[DFT-PBEsol] WTl₂Cl₆ (Fm3̄m, no. 225), (110) surface, 7.1 Å thick film (remark: doubtful: it includes the strain energy of another functional's geometry): surface energy = 0.11 J/m2
[DFT (LDA)] Ga₂PtFe (P4/mmm, no. 123), (110) surface, 4.2 Å thick film (remark: doubtful: it includes the strain energy of another functional's geometry): surface energy = 1.67 J/m2
[DFT-r2SCAN] Si3C (Imm2), (110) surface, 12.9 Å film: surface energy = 1.56 J/m2
[MEAM (force field)] NiCo (Pmmn, no. 59), (001) surface, 4.3 Å thick film: surface energy = 2.38 J/m2
[SevenNet-l3i5 (machine-learned potential)] silver(I) chloride (P6₃mc, no. 186), (101̄0) surface, 10.9 Å thick film: surface energy = 0.10 J/m2
[DFT (LDA)] zinc-blende HgSe (F-43m), (110) surface, 17.4 Å film (remark: doubtful: it includes the strain energy of another functional's geometry): surface energy = 0.33 J/m2
[PET-MAD-S 1.6 (machine-learned potential)] GaInNAs (P3m1, no. 156), (112̄0) surface, 5.6 Å thick film: surface energy = 0.71 J/m2
[DFT (LDA)] AlGa₂N₃ (P3m1, no. 156), (112̄0) surface, 7.9 Å thick film (remark: doubtful: it includes the strain energy of another functional's geometry): surface energy = 2.38 J/m2
[PET-OMAD-S (machine-learned potential)] C49-titanium disilicide, (001) surface, 8.8 Å thick film: surface energy = 1.85 J/m2
[optB86b-vdW] Cu₂SrSb₂ (P4/nmm, no. 129), (110) surface, 6.8 Å thick film (remark: doubtful: it includes the strain energy of another functional's geometry): surface energy = 0.78 J/m2
[DFT-PBEsol] MgZnO2 (Cmmm), (100) surface, 7.8 Å film: surface energy = 2.94 J/m2
[DFT-PBEsol] ReW₂ (Fmmm, no. 69), (001) surface, 6.6 Å thick film: surface energy = 3.64 J/m2
[DFT-PBE] NiPdSi₂ (Pmc2₁, no. 26), (010) surface, 5.8 Å thick film (remark: doubtful: it includes the strain energy of another functional's geometry): surface energy = 1.72 J/m2
[WC] VNbC (P3m1, no. 156), (112̄0) surface, 7.5 Å thick film (remark: doubtful: it includes the strain energy of another functional's geometry): surface energy = 3.45 J/m2
[revPBE] nickel (Fm3̄m, no. 225), (110) surface, 14.7 Å thick film (remark: doubtful: it includes the strain energy of another functional's geometry): surface energy = 2.48 J/m2; vs lab value: Ni (Fm-3m): mean surface energy 2.28 J/m² (solid-vapor surface)
[SevenNet-l3i5 (machine-learned potential)] LiNbO3-type lithium tantalate, (112̄0) surface, 5.2 Å thick film: surface energy = 0.92 J/m2
[PET-MAD-S 1.6 (machine-learned potential)] MgCdSTe (P3m1, no. 156), (112̄0) surface, 4.3 Å thick film: surface energy = 0.28 J/m2
[DFT (LDA)] YScAlN3 (P3m1), (11-20) surface, 9.5 Å film (remark: doubtful: it includes the strain energy of another functional's geometry): surface energy = 2.25 J/m2
[DFT-PBEsol] InScO₃ (R3̄, no. 148), (0001) surface, 19.2 Å thick film: surface energy = 1.23 J/m2
[CHGNet 0.3.0 (machine-learned potential)] corundum-type Ti2O3 (R-3c), (0001) surface, 4.7 Å film: surface energy = 0.81 J/m2
[PET-OMAD-S (machine-learned potential)] Zn₅S₂Se₂Te (Imm2, no. 44), (100) surface, 8.0 Å thick film: surface energy = 0.37 J/m2
[PET-OMAD-S (machine-learned potential)] LCO (P6₃mc, no. 186), (112̄0) surface, 7.1 Å thick film: surface energy = 2.24 J/m2
[CHGNet 0.3.0 (machine-learned potential)] LiBi (P4/mmm), (110) surface, 18.8 Å film: surface energy = 0.11 J/m2
[DFT-PBEsol] Zn₅S₄Te (I4̄m2, no. 119), (100) surface, 5.9 Å thick film: surface energy = 0.48 J/m2